Calculated properties

Task: estimate the PBE result for the (100) surface of Pd2GeSi [Pmn21] (7.0 Å film).
Answer: DOS within ~0.2 eV of E_F 0.359 states/eV per atom

Task: estimate the LDA result for Re3N(11-20) surface [P-6m2] (film 7.0 angstroms in thickness).
Answer: DOS within ~0.2 eV of E_F 0.794 states/eV per atom